DFT results

rVV10 gives N replacing S (site 6 of 8) in monoclinic Hf2ZrTaS8 (space group Cm) (sublattice concentration 1/16) a ΔE_sub of 0.41 eV.

optB86b-vdW gives Te replacing S in tetragonal Ag2CuSbS4 (space group I-42m) (sublattice concentration 1/16) (remark: doubtful: it includes the strain energy of another functional's geometry) a ΔE_sub of 0.67 eV.

rVV10 gives Si replacing Se (site 2 of 2) in hexagonal niobium diselenide (NbSe2) (space group P63/mmc) (sublattice concentration 1/32) (remark: doubtful) a ΔE_sub of 2.31 eV.

GGA-PBEsol predicts that Cd replacing Zn in rhombohedral SrNiCuZn (space group R3m) (sublattice concentration 1/8) has a ΔE_sub of 0.47 eV.

r2SCAN meta-GGA gives F substituting for N in wurtzite InN (space group P63mc) (1 in 18) (remark: doubtful) a ΔE_sub of -1.78 eV.

DFT-LDA gives Rh replacing Sn in orthorhombic strontium orthostannate (Sr2SnO4) (space group Cmce) (sublattice concentration 1/4) (remark: doubtful: it includes the strain energy of another functional's geometry) a ΔE_sub of 3.14 eV.

HSE06 hybrid DFT predicts that Au replacing Bi (next to 3 S) in sulphotsumoite (Bi3Te2S) (sublattice concentration 1/18) (remark: doubtful: it includes the strain energy of another functional's geometry) has a ΔE_sub of 1.54 eV.

r2SCAN meta-GGA gives Li substituting for Ti in rutile TiO2 (space group P42/mnm) (1 in 16) a ΔE_sub of 10.26 eV.

SevenNet-0+D3(BJ) (machine-learned potential) predicts that S replacing O (next to 2 Al and 2 Ga) in orthorhombic CuGa3Al2O8 (space group Imm2) (sublattice concentration 1/16) has a ΔE_sub of 3.84 eV.

revTPSS predicts that Y replacing Zn (site 2 of 2) in monoclinic ordered Cd0.5Zn0.5O (space group P2) (sublattice concentration 1/6) (remark: doubtful: it includes the strain energy of another functional's geometry) has a ΔE_sub of -4.44 eV.

PET-OMat-S (machine-learned potential) gives Sb replacing Sn in trigonal Sc6PtSn2 (space group P31m) (sublattice concentration 1/12) a ΔE_sub of -0.46 eV.

r2SCAN+SOC predicts that Ga replacing In (next to 6 Au and 4 Cu) in tetragonal Au3CuIn2 (space group P4mm) (sublattice concentration 1/8) (remark: doubtful: it includes the strain energy of another functional's geometry) has a ΔE_sub of 0.07 eV.

GGA-PBEsol predicts that C substituting for P (4-fold site) in LaCu4P3 (space group P4/mmm) (1 in 12) has a ΔE_sub of 3.26 eV.

r2SCAN meta-GGA gives In replacing Sn in triclinic Pb8Sn2S5Se5 (space group P-1) (sublattice concentration 1/4) a ΔE_sub of 0.06 eV.

GGA-PBEsol gives Li replacing Ga (site 2 of 3) in orthorhombic La2Zn3Ga4Sn (space group C222) (sublattice concentration 1/12) a ΔE_sub of 0.33 eV.

r2SCAN meta-GGA gives Ti substituting for Ta in TaNbCo3Cu (space group R3m) (1 in 4) a ΔE_sub of -0.28 eV.

r2SCAN+rVV10 gives Hg substituting for In in LiInPb2O6 (space group R3) (1 in 4) a ΔE_sub of 5.16 eV.

GGA-PBEsol predicts that As replacing S (site 5 of 6) in monoclinic ordered ZnS0.75Te0.25 (space group Cm) (sublattice concentration 1/12) has a ΔE_sub of 1.90 eV.

GGA-PBEsol predicts that Bi replacing Ti in delta′-dititanium nitride (sublattice concentration 1/20) has a ΔE_sub of 5.19 eV.

r2SCAN meta-GGA predicts that Nb replacing Ag (site 1 of 2) in orthorhombic silver thiophosphate (Ag3PS4) (space group Pmn21) (sublattice concentration 1/12) has a ΔE_sub of 0.37 eV.

SevenNet-0 (machine-learned potential) gives Cl substituting for S (site 2 of 2) in ZnIn2S2Se2 (space group P1) (1 in 10) a ΔE_sub of -0.60 eV.

SevenNet-0 (machine-learned potential) gives H replacing O (site 5 of 8) in monoclinic BaHf2O5 (space group C2/m) (sublattice concentration 1/30) a ΔE_sub of 4.42 eV.

SCAN+rVV10 predicts that Nb replacing Ga (site 2 of 2) in monoclinic gallium(III) selenide (sublattice concentration 1/12) (remark: doubtful: it includes the strain energy of another functional's geometry) has a ΔE_sub of 1.02 eV.

HSE06 hybrid DFT predicts that Mo substituting for Hf (12-fold site) in Hf5Te4 (space group I4/m) (1 in 15) has a ΔE_sub of 0.42 eV.

LAK gives In replacing Al (site 1 of 3) in rhombohedral Pt2NiAl3 (space group R3m) (sublattice concentration 1/12) (remark: doubtful: it includes the strain energy of another functional's geometry) a ΔE_sub of 1.22 eV.

r2SCAN+SOC gives Ag replacing vanadium in B-vanadium pentoxide (space group C2/c) (sublattice concentration 1/8) a ΔE_sub of 11.20 eV.

r2SCAN meta-GGA predicts that Zn replacing Al (6-fold site) in rhombohedral Ti6Al7 (space group R-3m) (sublattice concentration 1/28) has a ΔE_sub of 0.10 eV.

HSE06 hybrid DFT gives Zn substituting for Co in Co2FeAl (space group Fm-3m) (1 in 16) (remark: doubtful: it includes the strain energy of another functional's geometry) a ΔE_sub of -0.20 eV.

OFR2 gives Zr replacing Ta in cubic Ta3Zn2N (space group P4132) (sublattice concentration 1/12) (remark: doubtful: it includes the strain energy of another functional's geometry) a ΔE_sub of -0.28 eV.

r2SCAN+rVV10 gives Ti substituting for Mn in BaSrMn2O5 (space group P4/mmm) (1 in 8) (remark: not the ground state) a ΔE_sub of -3.95 eV.

PET-OMat-S (machine-learned potential) gives Se replacing Te (site 6 of 7) in monoclinic CdHg6Te7 (space group Cm) (sublattice concentration 1/21) a ΔE_sub of -0.02 eV.

r2SCAN+rVV10 predicts that In replacing vanadium in A15 V3Pd (sublattice concentration 1/24) has a ΔE_sub of 0.28 eV.